Calculated properties

At the r2SCAN on r2SCAN+rVV10 geometries level, a C atom (in a molecule with no bond to the surface; bonded to H and 2 N) of intact adsorbed imidazole on amorphous SiO2 surface with OH at an areal density of 4.1 nm⁻² (coverage 0.69 per nm²) (remark: one small patch, and a learned potential made the glass; the surface is metastable, as it has a lower form) shows an initial-state Bader charge of C (no core hole) of 1.05 e, a QTAIM charge of C in the presence of the core hole, including the hole's charge of -0.20 e and a gain in QTAIM electron population of the adsorbate due to the core hole (exaggerates the charge transfer) of 0.09.
At the RPBE ΔSCF on r2SCAN+rVV10 geometries level, a Si atom (bonded to 2 N and 2 C) of intact adsorbed SiMe2(NMe2)2 on bare Mo(110) surface (coverage 0.89 per nm²) (remark: its lab check passed, but had no case like this; at best metastable, as a reacted form is lower; the hole is probably overscreened in this small cell) shows a BE(Si 2p3/2) relative to the Fermi edge with single-line experimental calibration of 102.05 eV.
According to r2SCAN with semicore states, an O atom (bonded to 2 In, 1 Ga and 1 Zn at 1.85 to 2.24 Å) in amorphous mixed oxide of indium, gallium and zinc in the atomic proportions 4:2:3 (defect-free, quenched sample 2) (remark: such values missed their lab check; a learned potential made the glass; the sign means little, as η is near 1) has an oxygen-17 quadrupolar coupling C_Q of -2.60 MHz.
According to RPBE-D3//r2SCAN+rVV10, NF3 on amorphous Al2O3 bearing 7.2 nm⁻² F (coverage 0.90 per nm², reacted: split into NO (with O from the surface, unbound) and 3 × F (on Al), 3 F-N bonds opened) (remark: not checked against measurements; one small patch, and a learned potential made the glass; the surface is metastable, as it has a lower form; other products may be lower) has an adsorption energy of the reacted state relative to the gas-phase molecule (negative if exothermic) of -4.31 eV.
According to PBEsol, anatase TiO2 with 1 Y for Ti and 1 V for Ti in 8 formula units (lowest arrangement found, stress-free, space group Cm, the ideal anatase cell's axes a ≤ b, single domain at 0 K and fixed strain) (remark: the same calculation in r2SCAN+rVV10 missed its lab check; a very soft mode makes the permittivity uncertain along one axis; functionals disagree over twofold along one direction; functionals give different space groups; the cell is polar, so this may be a frozen ferroelectric's response) has an average static permittivity ⟨εs⟩ of 157, an εa(0) of 391, a static relative permittivity along the b axis of 58.6 and a c-axis static dielectric constant of 22.4.
At the r2SCAN+rVV10 level, an unsupported 5-cation-layer ZrO2 (111) slab cleaved from the centrosymmetric orthorhombic Pbcn phase (indexed on a 5.0 × 5.6 × 5.2 Å cell, with 2 × (O replaced by 2 F) on each face per 48 Å² cell) (remark: not checked against measurements) shows an energy of the parent bulk crystal relative to the bulk monoclinic (P21/c) phase of 142.5 meV per cation.
According to HSE06, an O vacancy with extra NH, near the a-Al2O3/a-InGaZnO4 interface (2.4 Å into the amorphous InGaZnO4 from interface 1) (remark: one site in one model) has a net spin moment of the cell at charge 0 of 0.00 Bohr magnetons.
According to DD-PBE0, interstitial H in amorphous In-Ga-Zn oxide (In:Ga:Zn = 3:1:1) (168-atom sample no. 4) (remark: a learned potential made the glass; the activation energy is too high, to judge by measurements) has a long-range migration barrier from the lowest-energy site, charge state +1 of 1.10 eV.
According to HISS, Se(N) in beta-silicon nitride (on the N site with 3 Si neighbours at a mean 1.74 Å, net spin 1 μB at charge -2 and 0 μB at charge -3) (remark: it has rearranged away from the named sites; one charge is never the lowest (negative U); such values missed their lab check) has a vertical emission energy for radiative electron capture at charge state -2 of 0.38 eV, a vertical photoionisation energy for electron release from charge state -3 of 3.09 eV, a vertical luminescence energy for valence-band hole capture, initial defect charge -3 of 3.53 eV and a vertical photoionization energy for hole emission from charge state -2 of 6.24 eV.
At the transition-state theory on r2SCAN+rVV10 level, the reaction SiCl2(g) + H* → SiHCl2* (insertion in a surface bond) at a surface C atom at a step's edge on 4H-SiC(0001) with bilayer steps and an adsorbed H layer (2.62 nm² cell) (remark: not checked against measurements) shows a log₁₀ of the rate of crossing the barrier from the gas, per free site, in s⁻¹, at p = 1 Torr and T = 1100 °C of -3.9, a log₁₀ of the rate of crossing the barrier from the gas, per free site, in s⁻¹, at p = 1 Torr and T = 1350 °C of -2.9, a log₁₀ of the rate of crossing the barrier from the gas, per free site, in s⁻¹, at p = 1 Torr and T = 1600 °C of -2.1 and a log10[k(1100 °C)/s⁻¹], starting from the adsorbed state of 5.1.
According to rev-vdW-DF2, MoO2I2* → MoO2I* + I* on the Si-terminated tetragonal MoSi2(112) surface (remark: this method puts whole depositions too far uphill; the surface itself rearranges) has an energy change of the surface reaction, each species adsorbed on its own of -1.03 eV.
According to rev-vdW-DF2, NH3 adsorbed on Rh(111) precovered with 1.9 (Cp) per nm² (1.57 nm² cell) (remark: this method missed its lab check on clean surfaces; the clean surface's cell may differ in width) has a change in adsorption energy relative to the clean surface (positive = weaker binding) of 0.24 eV.